Crystal & Case & Method & Remark & Result \\
\hline
AlN & Si-Ga pair (Si_Al–Ga_Al), charge +1, atom: N with 1 Si at 1.77 Å, 2 Al at 1.93 to 1.94 Å and 1 Ga at 2.00 Å, 1.8 Å from the defect & r²SCAN ΔSCF & such values missed their lab check & N 1s core-electron binding energy shift (ΔCEBE) relative to the pristine lattice 1.22 eV; N 1s initial-state CLS vs. defect-free bulk 1.38 eV; final-state contribution to the N 1s core-level shift relative to the perfect crystal -0.16 eV \\
amorphous HfO2 with 6.7 OH groups/nm² & N atom (bonded to 2 C and Al; accepting an H bond from O) of intact adsorbed Al(NMe2)3, adsorption density 0.84 nm⁻² & HSE06 ΔSCF on r²SCAN+rVV10 geometries & not checked against measurements; one small patch, and a learned potential made the glass; at best metastable, as a reacted form is lower & ΔEB(N 1s) relative to N bonded to 2 C and Al in Al(NMe2)3(g) -0.53 eV \\
bare α-Al2O3(0001) & N atom (bonded to C and Ta) of intact adsorbed Ta(NtBu)(NEt2)3, coverage 0.73 per nm² & r²SCAN ΔSCF on r²SCAN+rVV10 geometries & not checked against measurements; partly dissociated, with a bond stretched by over 18% & core-level N 1s binding-energy shift (relative to N bonded to C and Ta in gaseous Ta(NtBu)(NEt2)3) 0.69 eV; initial-state part of the N 1s shift (relative to N bonded to C and Ta in gaseous Ta(NtBu)(NEt2)3) 1.41 eV; final-state (screening) part of the N 1s shift (relative to N bonded to C and Ta in gaseous Ta(NtBu)(NEt2)3) -0.72 eV \\
(101) surface of α-cristobalite SiO2 with a single-silanol density of 4.9 nm⁻² & N atom (in CuH3N2; bonded to 2 H and N; donating an H bond to O) of the adsorbed product of the step O-Cu(hfac)* + N2H4 → O-Cu(NHNH2)* + Hhfac (earlier: Cu(hfac)2 binds at O-H and loses hfac as Hhfac), adsorption density 0.61 nm⁻² & HSE06 ΔSCF on r²SCAN+rVV10 geometries & not checked against measurements; the product may have lower forms & N 1s binding energy minus that of N bonded to 2 H and N in gaseous N2H4 0.42 eV \\